First-principles data

According to r2SCAN+U+rVV10, Cs2MnBr4Cl2 (I4/mmm) has a DOS effective mass md* of the conduction band of 1.4 m_0, an effective DOS Nc (T = 300 K) of 4e+19 per cm³, a CB1–CB2 separation within the CBM spin channel of 0.16 eV, a hole effective mass mh* of 1.2 m_0, a m*_DOS,h of 2.6 m_0 and an effective density of states at the valence band edge at 300 K of 1.1e+20 per cm³. According to r2SCAN, Hf3TiSb2P2 (No. 156) has a dip position in the reflection spectrum of 460 nm and a reflectance at the dip of 43 %. At the r2SCAN level, ZnTa4S8 (No. 216) shows a main component Vzz of the EFG tensor at Zn of 0.00 ×10²¹ V/m², a main component Vzz of the EFG tensor at Ta of 4.44 ×10²¹ V/m², a ηQ(Ta) of 0.00, a Ta quadrupolar coupling magnitude of 340 MHz and a highest zero-field quadrupole resonance frequency of the Ta nuclei of 72.9 MHz. According to r2SCAN+rVV10, CsScP2Se7 (No. 5) has an E_form of -0.80 eV atom⁻¹. At the r2SCAN level, Hf3ZrSi4 (Pm) shows a ρλ figure of merit along the worst transport axis of 35.6 ×10⁻¹⁶ Ω m². According to r2SCAN, ScRhIn (Pnma) has an average Bader charge of Sc of 1.58 e, an average Bader charge of Rh of -1.57 e and an average Bader charge of In of 0.00 e. At the r2SCAN level, Ag2HgSiO4 (No. 42) shows a number of electrons in occupied 2p states per O atom of 5.2 and a centroid of the occupied O 2p PDOS (E_VBM = 0) of -3.55 eV. According to r2SCAN+rVV10, NaCuScTe3 (No. 11) has a hyperbolic window width of 0.96 eV and a mean imaginary part of the interband dielectric function from 800 to 2500 nm of 5.7. At the r2SCAN level, Sr2Mg6Ge3 (No. 189) shows a dip position in the reflection spectrum of 650 nm and a reflectance at the dip of 45 %. According to r2SCAN, Sr2PdAu3Ga4 (P-4m2) has a DOS(EF) of 0.46 per eV per atom. At the r2SCAN level, Y2CoZn (No. 123) shows an average Bader charge of Y of 1.45 e, an average Bader charge of Co of -1.60 e and an average Bader charge of Zn of -1.30 e. According to r2SCAN+U+rVV10, Na2LiMnBr6 (No. 1) has a shortest Mn–Br distance of 2.49 Å, a shortest Li–Br distance of 2.54 Å and a shortest Na–Br distance of 2.83 Å. At the r2SCAN level, Li2AgPtCl8 (No. 2) shows a calculated E_gap of 0.40 eV. At the HSE06 level, KHg3F7 (No. 12) shows a calculated direct gap Eg^dir of 3.15 eV, a calculated Eg^SOC of 2.80 eV and a calculated minimum direct band gap with spin-orbit coupling of 3.04 eV. According to r2SCAN, Sc3Hg4Cd (No. 166) has an ωp of 3.34 eV, a root-mean-square Fermi velocity of 4.19 ×10⁵ m/s, a product of electrical resistivity ρ and carrier mean free path λ of 19.7 ×10⁻¹⁶ Ω m², a smallest principal plasma frequency of 3.05 eV, a maximum Drude plasma frequency of 3.85 eV and a ρλ product along the best axis of 15.1 ×10⁻¹⁶ Ω m². At the r2SCAN+rVV10 level, C7H14ClN10O6Pr (No. 2) shows an E_form of -0.58 eV atom⁻¹.